Computed values

crystal & space group & system & method & remark & result \\
\hline
Co$_{2}$Pt$_{2}$Rh$_{3}$ & R3m & - & PBEsol+DMFT & - & largest lasting moment of a d shell in the paramagnet 1.003 μB; largest instantaneous moment of a d shell 1.720 μB; mass enhancement of the quasiparticles 1.855 \\
FeCoNi3 & R3m & at 8 GPa & GGA-PBEsol & - & volume 10.2 Å³ per atom \\
MgZrSe$_{2}$ & P6$_{3}$/mmc & - & r²SCAN & doubtful & hole mass (harmonic mean over directions) 0.384 m_e \\
NiSnBiSb & Pm & - & GGA-PBEsol & - & energy of formation 0.20 eV per atom \\